With r²SCAN+rVV10, we obtain for ZnCN2 (zinc cyanamide) [I-4m2] a pressure dependence of the mean index of refraction d⟨n⟩/dP of 4.85 10⁻³ per GPa, a stress-optical constant C_max of 64.8 per TPa, a highest AO figure of merit for longitudinal acoustic waves of 3.15 10⁻¹⁵ s³/kg and a highest value of the Brillouin figure n⁷p²/(ρv) of 237.5 10⁻⁹ m² s/kg.

Calculations on PdCs2I2Cl4 [I4/mmm] with r²SCAN+rVV10 yield a magnetic moment of 0.0 μ_B/atom.

Calculations on BeLi [Fd-3m] (spin-orbit: if heavy) with isotropic Eliashberg theory in r²SCAN yield a superconducting critical temperature Tc (isotropic Migdal–Eliashberg, r2SCAN, with any spin–orbit coupling correction) of 4.1 K.

With r²SCAN, we obtain for Ba7Bi8O24 [R32] an enthalpy of formation of -1.9 eV per atom.